Simulation summary

We ran r2SCAN+rVV10 on the reaction Ti(tfac)2* + Htfac(g) → Ti(tfac)3* + H* (on O) (tfac = trifluoroacetylacetonate) at a top Ti atom (originally bonded to 5 O) on bare rutile TiO2(110) (1.15 nm² cell) (remark: not checked against measurements; a state may be metastable; crowded by its periodic images; sensitive to the slab's thickness) and found that its reaction energy of ligand uptake is -0.72 eV.

When the reaction ZrCl3* + F* + HCl(g) → ZrCl4* + HF(g) at a top Zr atom (originally bonded to 6 F; already out on the surface, 6.4 Å from its lattice site) on fluorine-terminated m-ZrO2(-111) with a F surface density of 18.0 nm⁻² (after surface restructuring, in a cell of 1.33 nm²) is calculated with HSE06-D3(BJ)//r2SCAN+rVV10 (remark: not checked against measurements; a state may be metastable; the surface has many rebuilt forms, and lower ones may exist; the surface is metastable, as it has a lower form), the reaction energy of ligand uptake is 0.36 eV.